First-principles data

At the ωB97M-V//ωB97X-D3(BJ) level, gaseous C2F5Cl (name: chloropentafluoroethane) shows a Cl 3p share of the extra electron's orbital in the much stretched anion of 46 %, a C 2p share of the extra electron's orbital in the much stretched anion of 27 %, a F 2p share of the extra electron's orbital in the much stretched anion of 11 %, a C 2s share of the extra electron's orbital in the much stretched anion of 10 %, a share of the extra electron's orbital in the much stretched anion that lies outside the free atoms' occupied shells of 5 % and a root-mean-square radius of the extra electron's orbital in the much stretched anion of 1.8 Å.